Calculated properties

A Ga atom (bonded to 4 O; 3.53 Å from the defect) at an O vacancy holding two H (charge 0; as two H on metals; the missing O was bonded to 2 In and 1 Ga; nearest metals In at 2.0 Å, Ga at 2.0 Å, In at 2.9 Å, Ga at 3.6 Å and Ga at 3.9 Å) in InGaZnO4 (amorphous) was studied in LAK on r²SCAN geometries (remark: such values missed their lab check; a learned potential made the glass; includes a lasting rearrangement of the glass; the sign means little, as η is near 1), where its C_Q(⁷¹Ga) equals 16.0 MHz.